Calculated properties

ωB97M-V/SMD//B3LYP-D4 predicts that the third intermediate in the aqueous cleavage of the Si-N bond of Si(NHSiH3)(NH2)2-NHSiH3 (a cluster model of silicon nitride) by H3PO4 with H3O⁺ (3 further explicit waters, etchant at 1 mol/L, its parts already together, associative path; at this point: adduct) has a WBI(Si–N_leaving) of 0.46, an IAO charge on the central Si atom of 1.73 e, an IAO partial charge of the leaving nitrogen atom of -0.94 e and a Wiberg bond index of the newly formed Si–O bond of 0.59.